Simulation summary

| Crystal | Space group | System | Functional | Result |
|---|---|---|---|---|
| Sc3TaN4 | Cmmm | - | DFT (r2SCAN) | volume 11.0 Å³/atom |
| TaW | P4/nmm | (102) surface | DFT (r2SCAN) | work function 4.84 eV |